Computed values

| crystal | symmetry | theory | result |
|---|---|---|---|
| Al3 Cu1 N5 P1 | #121 | r2SCAN+rVV10 | mass density 4.08 g/cm³; energy relative to competing phases 15 meV atom⁻¹; E_coh per atom 5.45 eV/atom |
| Mg1 Pt5 Si1 | #123 | r2SCAN meta-GGA | mass density 15.86 g/cm³; energy relative to competing phases 11 meV atom⁻¹; E_coh per atom 5.66 eV/atom; electronic density of states at the Fermi level N(EF) 0.59 per eV per atom |
| Cs3LaThSnS6 | P6322 | r2SCAN+rVV10 | mass density 4.76 g/cm³; energy relative to competing phases 21 meV atom⁻¹; E_coh per atom 4.70 eV/atom |
| B4 Hf2 N4 Zr5 | #156 | r2SCAN meta-GGA | mass density 8.35 g/cm³; energy relative to competing phases 67 meV atom⁻¹; E_coh per atom 7.11 eV/atom; electronic density of states at the Fermi level N(EF) 0.24 per eV per atom |